First-principles data

| Formula | System | Functional | Remark | ETS relative to the gas-phase reactant [eV] |
|---|---|---|---|---|
| dissociation of adsorbed CH3OH into adsorbed CH3O and H on F-precovered Mo(110) (7.1 F atoms per nm²) | 1.12 nm² cell | rev-vdW-DF2 | this method missed its lab check on clean surfaces' barriers; the barrier may be too high, as the path starts above the reactants' lowest state; the layer rearranges into a higher form than its reference, and a lower one may exist; any barrier to entering the layer is left out | -0.34 |